We ran DFT (r2SCAN) on SrCrBi in P4/nmm and found that its maximum atomic magnetic moment μ_max is 4.08 μ_B, its saturation magnetic polarisation J_s is 0.00 T, its magnitude of the spin polarisation of the Fermi-level density of states is 0.0 % and its min(E_non-FM) − E_FM is -282 meV per magnetic atom.